Crystal	Space group	System	measured	Theory	Remark	Surface formation energy [J/m^2]
AlN	F-43m	(110) surface, 10.8 Å film	-	CHGNet 0.3.0 (machine-learned potential)	-	1.65
GeSnSSe	R3m	(11-20) surface, 6.0 Å film	-	PBEsol	-	0.42
Ta4C5 (001) surface	I4/m, #87	film 6.6 angstroms in thickness	-	SevenNet-0 (machine-learned potential)	-	1.93
ordered K0.5Na0.5F (11-20) surface	R-3m, #166	film 5.2 angstroms in thickness	-	SevenNet-l3i5 (machine-learned potential)	-	0.46
B2 FeCo (110) surface	-	film 7.9 angstroms in thickness	-	PBEsol	-	2.66
pyrite-type PdSe2 (001) surface	-	film 12.5 angstroms in thickness	-	r2SCAN	doubtful: it includes the strain energy of another functional's geometry	0.30
NiCoB (110) surface	Fmmm, #69	film 3.6 angstroms in thickness	-	SevenNet-l3i5 (machine-learned potential)	-	2.40
CdSb-type ZnSb (010) surface	-	film 11.7 angstroms in thickness	-	MACE-MPA-0 (machine-learned potential)	-	0.33
Ti3CN2	P-3m1	(10-10) surface, 5.2 Å film	-	optB88-vdW	doubtful: it includes the strain energy of another functional's geometry	3.31
SnCuO2 (100) surface	P4/nmm, #129	film 7.6 angstroms in thickness	-	PBEsol	-	0.51
ordered Ba0.1Sr0.1Ca0.8 (110) surface	P4/m, #83	film 12.4 angstroms in thickness	-	PBEsol	-	0.57
ReTe2 (001) surface	Pa-3, #205	film 9.8 angstroms in thickness	-	MACE-MPA-0 (machine-learned potential)	-	0.63
AlCuCo (110) surface	F-43m, #216	film 9.7 angstroms in thickness	-	optB86b-vdW	doubtful: it includes the strain energy of another functional's geometry	1.50
Cu (110) surface	Fm-3m, #225	film 6.3 angstroms in thickness	Cu (Fm-3m): mean surface energy 1.72 J/m² (polycrystal)	PBEsol	-	1.87
Hf3Sc (10-10) surface	P6_3/mmc, #194	film 11.1 angstroms in thickness	-	PBE	-	1.65
M-TaYO4 (010) surface	-	film 16.6 angstroms in thickness	-	PBEsol	doubtful: it includes the strain energy of another functional's geometry	1.57
GaInO3 (0001) surface	R-3, #148	film 9.5 angstroms in thickness	-	PBEsol	doubtful: it includes the strain energy of another functional's geometry	1.19
ordered InP0.5As0.5 (11-20) surface	P3m1, #156	film 8.4 angstroms in thickness	-	PBE	doubtful: it includes the strain energy of another functional's geometry	0.45
Al3P2As (11-20) surface	P3m1, #156	film 7.8 angstroms in thickness	-	LDA	doubtful: it includes the strain energy of another functional's geometry	0.99
TiSc2SiO7 (010) surface	Cm, #8	film 4.3 angstroms in thickness	-	rigid-ion Morse (force field)	-	1.59
Ga2AlAs3	P3m1	(11-20) surface, 10.0 Å film	-	WC	doubtful: it includes the strain energy of another functional's geometry	0.77
AuInTe2	P3m1	(11-20) surface, 9.3 Å film	-	PBE	-	0.11
baddeleyite-type TiO2	P21/c	(100) surface, 14.1 Å film	TiO2 (rutile, P42/mnm): mean surface energy 2.2 J/m² (anhydrous surface)	PBEsol	-	1.22
MoZrTe8 (100) surface	P422, #89	film 6.6 angstroms in thickness	-	PET-OMat-S (machine-learned potential)	-	0.08
ordered Ba0.5Sr0.5F2 (11-20) surface	R-3m, #166	film 8.6 angstroms in thickness	-	revTPSS	doubtful: it includes the strain energy of another functional's geometry	0.42
HfNbC2	Pmmn	(010) surface, 4.6 Å film	-	SevenNet-l3i5 (machine-learned potential)	-	1.77
Mn (001) surface	Fm-3m, #225	film 7.0 angstroms in thickness	-	MEAM (force field)	-	1.59
Ag (10-11) surface	R-3m, #166	film 7.4 angstroms in thickness	Ag (Fm-3m): mean surface energy 1.14 J/m² (crystal-vapor)	EAM (force field)	-	0.65
Cd2P3I (001) surface	C2/c, #15	film 11.1 angstroms in thickness	-	PBE+D3(BJ)	doubtful: it includes the strain energy of another functional's geometry	0.89
orthorhombic NiGe	Pnma	(100) surface, 5.3 Å film	-	LDA	doubtful: it includes the strain energy of another functional's geometry	2.00
Ga3PAs2 (100) surface	I-4m2, #119	film 4.0 angstroms in thickness	-	r²SCAN+D3(BJ)	doubtful: it includes the strain energy of another functional's geometry	0.74
MoTa2 (001) surface	Fmmm, #69	film 20.4 angstroms in thickness	-	PBEsol	doubtful: it includes the strain energy of another functional's geometry	2.76